Simulation summary

Q: What does ωB97M-V//PBE0-D3(BJ) give for the gas-phase reaction Ag(C5Me5) → Ag + C5Me5 (remark: not checked against measurements)?
A: The reaction Gibbs energy, ΔrG, at T = 500 K and p = 1 bar is 47 kJ mol⁻¹ and the reaction Gibbs energy, ΔrG, at T = 700 K and p = 1 bar is 22 kJ mol⁻¹.